Simulation summary

[r²SCAN+U] Ac2 Cr1 Fe1 O6 (P4/mmm, no. 123): magnitude of the spin contribution to the iron magnetic moment in the presence of SOC = 3.92 Bohr magnetons, magnitude of the spin contribution to the chromium magnetic moment in the presence of SOC = 2.36 Bohr magnetons
[r²SCAN+U] Mn1 O4 Pb2 (P-42_1c, no. 114): magnitude of the spin contribution to the manganese magnetic moment in the presence of SOC = 2.61 Bohr magnetons
[r²SCAN] Mo1 Ni12 Sb3 (P4/mmm, no. 123): magnitude of the spin contribution to the molybdenum magnetic moment in the presence of SOC = 0.42 Bohr magnetons, net spin moment μS from a spin-orbit calculation = 2.64 μB per formula unit
[r²SCAN] Br2 F6 K3 Os1 (C2/m, no. 12): magnitude of the spin contribution to the osmium magnetic moment in the presence of SOC = 1.37 Bohr magnetons
[r²SCAN] Bi1 O6 Te1 Ti1 (P-31c, no. 163): magnitude of the spin contribution to the titanium magnetic moment in the presence of SOC = 0.16 Bohr magnetons
[r²SCAN] B2 Ba2 Cl1 O6 Yb1 (P2_1/m, no. 11): magnitude of the spin contribution to the ytterbium magnetic moment in the presence of SOC = 0.86 Bohr magnetons, net spin moment μS from a spin-orbit calculation = 0.92 μB per formula unit
[r²SCAN] F6 K1 Na1 Os1 (P312, no. 149): magnitude of the spin contribution to the osmium magnetic moment in the presence of SOC = 0.94 Bohr magnetons, net spin moment μS from a spin-orbit calculation = 1.88 μB per formula unit
[r²SCAN+U+rVV10] roubaultite (Cu2U3O8(CO3)2(OH)2·4H2O): magnitude of the spin contribution to the copper magnetic moment in the presence of SOC = 0.75 Bohr magnetons, net spin moment μS from a spin-orbit calculation = 2.00 μB per formula unit
[r²SCAN] F12 Hg3 Mg1 Rb2 (R-3m, no. 166): magnitude of the spin contribution to the mercury magnetic moment in the presence of SOC = 0.22 Bohr magnetons, net spin moment μS from a spin-orbit calculation = 1.90 μB per formula unit
[r²SCAN+U+rVV10] Cl1 Co1 I1 (Pna2_1, no. 33): magnitude of the spin contribution to the cobalt magnetic moment in the presence of SOC = 2.54 Bohr magnetons
[r²SCAN+rVV10] Rb2CmCl5 (Pnma, no. 62): size of the spin moment μS per curium atom with spin-orbit interaction included = 6.53 Bohr magnetons
[r²SCAN] Bi1 Fe1 Se1 (P2_1/c, no. 14): magnitude of the spin contribution to the iron magnetic moment in the presence of SOC = 2.77 Bohr magnetons